Calculated properties

Within non-spin-polarized r2SCAN+rVV10//rev-vdW-DF2, cyclo[CCH(O)CHCHCHCH]* → cyclo[CCCH(O)CHCHCH]* + H* on Ru(10-11) (remark: the same calculation in rev-vdW-DF2 missed its lab check; these minima needn't be the lowest) is found to have a forward barrier from the local minimum just before the transition state of 0.504 eV and a reverse barrier from the local minimum just after the transition state of 0.492 eV.